DFT results

1. gas-phase ligand exchange via proton transfer ZrF4 + (CH3)2NNH2 → Zr(CH3N(CH3)NH)F3 + HF: ωB97X-D3(BJ) r_Zr–N (new bond in product 1) 2.02 Å, first-product Mayer bond order for the newly created Zr–N bond 1.13, q_Hirshfeld(Zr) in product 1 0.86 e, newly formed H–F bond distance in product 2 0.93 Å, MBO(H–F) for the new bond in the second product 0.97
2. gaseous Zr(NHtBu)(OMe)3⁻, doublet, anion of: (tert-butylamido)trimethoxozirconium: ωB97X-D3(BJ) (remark: the ion is at best metastable) Zr–N distance 2.107 Å, minimum Zr–O distance between central atom and ligand 1.993 Å, maximum centre-to-ligand Zr–O distance 2.017 Å, smallest N–Zr–O valence angle 90 deg, maximum N–Zr–O valence angle 125 deg, smallest angle subtended at zirconium by two bonded oxygen atoms 95 deg